{"formula": "Pd2LaCa3", "sg": "#26", "xc": "r2SCAN", "resistivity times mean free path along worst axis [×10⁻¹⁶ Ω m²]": 40.4}
{"formula": "Au4AgGe", "sg": "#38", "xc": "r2SCAN", "resistivity times mean free path along worst axis [×10⁻¹⁶ Ω m²]": 15.4}
{"formula": "RhTe", "sg": "P21/c", "xc": "r2SCAN", "resistivity times mean free path along worst axis [×10⁻¹⁶ Ω m²]": 29.6}
{"formula": "Pd4MgLa2Ge3", "sg": "#115", "xc": "r2SCAN", "resistivity times mean free path along worst axis [×10⁻¹⁶ Ω m²]": 42.9}
{"formula": "V2TiN", "sg": "#129", "xc": "r2SCAN", "resistivity times mean free path along worst axis [×10⁻¹⁶ Ω m²]": 28.0}
{"formula": "Pd2Nb4Ta5", "sg": "#12", "xc": "r2SCAN", "resistivity times mean free path along worst axis [×10⁻¹⁶ Ω m²]": 17.8}
{"formula": "Pt3Pd2Eu", "sg": "#191", "xc": "r2SCAN", "resistivity times mean free path along worst axis [×10⁻¹⁶ Ω m²]": 14.0}
{"formula": "SnVY", "sg": "#129", "xc": "r2SCAN", "resistivity times mean free path along worst axis [×10⁻¹⁶ Ω m²]": 23.0}